DFT-r2SCAN predicts that a Si dangling bond (backed by two Si and one O) with added H near the interface of HfO2/SiO2 on Si(001) (0.6 Å deep in Si, interface 1, top SiO2/Si(001) interface) (remark: one site in one model; shallow levels aren't counted; a lower structure may be missing) has a stable charge across the gap of Si of 0.00 e.

RPBE at r2SCAN's lattice predicts that a vacancy of O next to interstitial H in Cu2O (Pn-3m) (charge +1, D2d but nearly Td symmetry, local vibrational mode: the highest of 2, 2-fold degenerate) (remark: the H fills the vacancy) has a harmonic wavenumber (72-site cell, one k-point) of 1329 cm-1.